DFT results

CsBiS<sub>2</sub> in R-3m by MACE-MPA-0 (machine-learned potential) -> bulk modulus 35 GPa
MgLuCu<sub>3</sub>Ag in R3m by GGA-PBEsol -> bulk modulus 107 GPa
ZrPtSi in Pnma by GGA-PBEsol -> bulk modulus 200 GPa
BaPbS<sub>2</sub> in Pm by GGA-PBEsol -> bulk modulus 38 GPa
LaY<sub>3</sub>In<sub>4</sub>O<sub>12</sub> in Pm by SevenNet-0 (machine-learned potential) -> bulk modulus 139 GPa
Cd<sub>2</sub>SiGeP<sub>2</sub>Bi<sub>2</sub> in C2 by PET-OMat-S (machine-learned potential) -> bulk modulus 45 GPa
MoAgCu<sub>2</sub> in Pmm2 by GGA-PBEsol -> bulk modulus 175 GPa
PtAg5 in P-62m by EAM (force field) -> bulk modulus 121 GPa